crystal; system; method; remark; result
bond-breaking attack by water, assisted by H2NCH2CH2NH2, on the Si–O bond of the low-k SiOCH model cluster Si(CH3)3–OSiH3 in the aqueous phase; 3 additional explicit water molecules, 1 M etchant, associative mechanism; PBE0-D3(BJ)/SMD//B3LYP-D4; "this method missed its lab check; the change with temperature is unreliable"; log10 of the Eyring rate per bond in s⁻¹ (80 °C, 1 mol/L of etchant) -2.1
the aqueous cleavage of the Si-N bond of Si(NH2)3-NHSiH3 (a cluster model of silicon nitride) by OH⁻ with N(CH3)4⁺; 3 further explicit waters, etchant at 1 mol/L, its parts already together, associative path; PBE0-D3(BJ)/SMD//B3LYP-D4; "this method missed its lab check; the change with temperature is unreliable; ωB97M-V's Si-N barriers are far below those from measured etch rates"; log10 of the Eyring rate per bond in s⁻¹ (80 °C, 1 mol/L of preassociated etchant) 0.6
the aqueous cleavage of the Ga-As bond of Ga(OH)2(H2O)-AsH2 (a cluster model of GaAs) by acid hydrolysis with H3O⁺; 3 further explicit waters, etchant at 1 mol/L, hydrolysis; ωB97M-V/C-PCM//B3LYP-D4; "this method missed its lab check; the change with temperature is unreliable; the metal has fewer neighbors than in many solids, so may react far more easily than its film; the metal may hold too few waters; ωB97M-V's barriers on metals are below measured ones"; "log10 of the Eyring rate per bond in s⁻¹ (80 °C, 1 mol/L of etchant) 0.4; log10 of the Eyring rate per bond in s⁻¹ (160 °C, 1 mol/L of etchant) 1.3"
H3PO4-assisted hydrolysis of the Si–O bond in the SiO2 cluster model Si(OSiH3)3-OSiH3 in aqueous solution; 3 additional explicit water molecules, 1 M etchant, direct pathway without adduct formation; LC-ωPBE-D3(BJ)/SMD//B3LYP-D4; "this method missed its lab check; the change with temperature is unreliable"; "log10 of the Eyring rate per bond in s⁻¹ (80 °C, 1 mol/L of etchant) -2.1; log10 of the Eyring rate per bond in s⁻¹ (160 °C, 1 mol/L of etchant) -1.6"
the aqueous cleavage of the Si-O bond of Si(OSi(OH)3)F2-OSi(OH)3 (a cluster model of SiO2) by HF with H3O⁺; 3 further explicit waters, etchant at 1 mol/L, its parts already together, associative path; r2SCAN-D4/SMD//B3LYP-D4; "this method missed its lab check; the change with temperature is unreliable"; log10 of the Eyring rate per bond in s⁻¹ (80 °C, 1 mol/L of preassociated etchant) 4.7
the aqueous cleavage of the Si-C bond of Si(OH)3-CH2SiH3 (a cluster model of SiC or SiCO) by acid hydrolysis with H3O⁺; 3 further explicit waters, etchant at 1 mol/L, dissociative path; LC-ωPBE-D3(BJ)/SMD//B3LYP-D4; "this method missed its lab check; the change with temperature is unreliable; probably too high, as the hydronium must stay beside the bond"; "log10 of the Eyring rate per bond in s⁻¹ (80 °C, 1 mol/L of etchant) -13.3; log10 of the Eyring rate per bond in s⁻¹ (160 °C, 1 mol/L of etchant) -10.4"
the aqueous cleavage of the Si-F bond of Si(OH)2F-F by water (helped by HF); 3 further explicit waters, etchant at 1 mol/L, associative path; DLPNO-CCSD(T)/CBS//B3LYP-D4 plus ωB97M-V/SMD solvation; "this method missed its lab check; the change with temperature is unreliable"; log10 of the Eyring rate per bond in s⁻¹ (80 °C, 1 mol/L of etchant) 0.8
NH3-assisted hydrolysis of the Si–Ge bond in the SiGe cluster model Si(GeH3)(OH)2-GeH3 in aqueous solution; 3 additional explicit water molecules, 1 M etchant, associative mechanism; LC-ωPBE-D3(BJ)/SMD//B3LYP-D4; "this method missed its lab check; the change with temperature is unreliable; ωB97M-V's barriers for Ge and SiGe are far above those from measured etch rates"; log10 of the Eyring rate per bond in s⁻¹ (80 °C, 1 mol/L of etchant) 2.6
F⁻-promoted aqueous Si-Si hydrolysis in Si(SiH3)2(OH)-SiH3 (Si cluster model); 3 additional explicit water molecules, 1 M etchant, direct pathway without adduct formation; PBE0-D3(BJ)/SMD//B3LYP-D4; "this method missed its lab check; the change with temperature is unreliable"; log10 of the Eyring rate per bond in s⁻¹ (80 °C, 1 mol/L of etchant) -1.7
splitting of the silicon–fluorine bond of SiH(SiH3)2–F (a cluster mimicking silicon etched with a halogen) by solvent water with assistance from HF; 3 additional explicit water molecules, 1 M etchant, direct pathway without adduct formation; ωB97M-V/C-PCM//B3LYP-D4; "this method missed its lab check; the change with temperature is unreliable"; log10 of the Eyring rate per bond in s⁻¹ (80 °C, 1 mol/L of etchant) -0.5
aqueous oxidation of the Ge-H bond of GeH(GeH3)2-H (a cluster model of germanium) by H2O2 with HF; 3 extra waters included explicitly, relative to the preassociated etchant at 1 M, single-step oxidation path; LC-ωPBE-D3(BJ)/SMD//B3LYP-D4; "this method missed its lab check; the change with temperature is unreliable; B3LYP-D4 and ωB97M-V disagree, so the saddle may be misplaced; ωB97M-V's barriers for Ge and SiGe are far above those from measured etch rates"; log10 of the Eyring rate per bond in s⁻¹ (80 °C, 1 mol/L of preassociated etchant) -12.8
the aqueous cleavage of the Hf-N bond of Hf(NH2)3-NHHf(NH2)3 (a cluster model of a nitrogen-rich nitride of Hf) by H2O2 (keeping its O-O bond); 3 further explicit waters, etchant at 1 mol/L, a path on which the metal first binds the new group; ωB97M-V/C-PCM//B3LYP-D4; "this method missed its lab check; the change with temperature is unreliable; rough, as its top isn't a saddle; the metal has fewer neighbors than in many solids, so may react far more easily than its film; the metal may hold too few waters; ωB97M-V's barriers on metals are below measured ones; forms with a further bridge, which can be much lower, were left out"; log10 of the Eyring rate per bond in s⁻¹ (80 °C, 1 mol/L of etchant) 2.6
hydrolysis of the Si–N bond in the SiCN cluster model Si(NH2)3-NHSi(CH3)3 by H2O in aqueous solution; extra explicit H2O: 3, medium: pure water, mechanism: associative; PBE0-D3(BJ)/SMD//B3LYP-D4; "this method missed its lab check; the change with temperature is unreliable; ωB97M-V's Si-N barriers are far below those from measured etch rates"; "log10 of the Eyring rate per bond in s⁻¹ (80 °C, in pure water) 0.7; log10 of the Eyring rate per bond in s⁻¹ (160 °C, in pure water) 1.3"
wet-etch step in which aqueous NH2O⁻ breaks the Si-Ge bond of the SiGe cluster model SiH2(GeH3)-GeH3; 3 additional explicit water molecules, 1 M etchant, associative mechanism; ωB97M-V/C-PCM//B3LYP-D4; "this method missed its lab check; the change with temperature is unreliable; ωB97M-V's barriers for Ge and SiGe are far above those from measured etch rates"; log10 of the Eyring rate per bond in s⁻¹ (80 °C, 1 mol/L of etchant) 4.5
the aqueous cleavage of the Si-O bond of Si(OH)2-O in the ring Si(OH)2O(Si(OH)2O) (a cluster model of strained SiO2) by HF2⁻; 3 further explicit waters, etchant at 1 mol/L, associative path; LC-ωPBE-D3(BJ)/SMD//B3LYP-D4; "this method missed its lab check; the change with temperature is unreliable"; log10 of the Eyring rate per bond in s⁻¹ (80 °C, 1 mol/L of etchant) 8.3
Ge–H bond scission by HF2⁻(aq) in the SiGe model cluster GeH(SiH3)F–H; 3 additional explicit water molecules, 1 M etchant, associative mechanism; LC-ωPBE-D3(BJ)/SMD//B3LYP-D4; "this method missed its lab check; the change with temperature is unreliable; ωB97M-V's barriers for Ge and SiGe are far above those from measured etch rates"; log10 of the Eyring rate per bond in s⁻¹ (80 °C, 1 mol/L of etchant) -7.2